Calculated properties

compound & space group & case & method & remark & result \\
\hline
AgCu2Mg & I4/mmm & - & hybrid DFT (HSE06) & - & frequency of the lowest Γ-point optical mode (negative values denote imaginary frequencies) 120.9 cm-1 \\
tetragonal silicon disulfide & I-42d & - & SCAN+rVV10 & - & computed direct gap E_g,dir 3.497 eV \\
Ga3AlBi3As & Pm & on the lattice of Ga3AlSb3As & r2SCAN+SOC & - & density of states within about 0.2 eV of the Fermi energy 0.056 states/eV per atom \\
InAl2PAs2 & I-4m2 & -1% uniaxial strain along [110] & DFT (r2SCAN) & - & strain energy per atom 0.549 meV atom⁻¹; stress along the uniaxial loading direction (positive for tension) -0.728 GPa \\
Au3Ag2 & I4/mmm & - & DFT (PBEsol) & without LO-TO splitting & highest-frequency Γ mode without LO–TO splitting 160 cm-1 \\
Ca3GeO8Sr3 & C2/m & (001) plane strained biaxially by -1.5% & DFT (PBEsol) & - & frequency of the lowest Γ-point optical mode (negative values denote imaginary frequencies) 75.73 cm-1; mean clamped-ion dielectric constant 3.704; orientationally averaged refractive index in the long-wavelength limit 1.925 \\
AuRuSn4 & P4/mmm & - & hybrid DFT (HSE06) & without LO-TO splitting & highest-frequency Γ mode without LO–TO splitting 189 cm-1 \\
Mg5S4Se & C2/m & - & DFT (PBEsol) & - & atomic volume 18.0 Å³ per atom \\
SrGeF6 & Fm-3m & - & DFT (r2SCAN) & - & E_form -3.30 eV/atom \\
AlPSe3Te & P1 & - & DFT (r2SCAN) & - & crystal density 4.053 g/cm3; average nearest-neighbour interatomic distance 2.298 angstrom; length of lattice vector a 5.967 angstrom; b 6.158 angstrom; unit-cell parameter c 6.268 angstrom; avg. NN distance at the Te site (2 neighbors) 2.544 angstrom \\
CTaZr & R3m & - & DFT (PBEsol) & - & bulk elastic modulus 184 GPa \\
C2F6O3 & P-1 & at a pressure of 6 GPa & PET-OMat-S+D3(BJ) (machine-learned potential) & without LO-TO splitting & highest-frequency Γ mode without LO–TO splitting 1257 cm-1 \\
tetragonal zircon BiVO4 & I41/amd & -0.8% biaxial strain in the (001) plane & HISS & - & computed direct gap E_g,dir 4.140 eV \\
RhCu7 & Fm-3m & - & DFT (PBEsol) & - & atomic volume 11.7 Å³ per atom \\
As2Au2Cs3Rb & Pm & in the unit cell of Cs3RbAu2Sb2 & DFT (r2SCAN) & - & average nearest-neighbour interatomic distance 3.129 angstrom; avg. NN distance at the As site (2 neighbors) 2.509 angstrom \\
Al2LaO6Y & R-3 & - & DFT (PBEsol) & - & E_form -3.20 eV/atom \\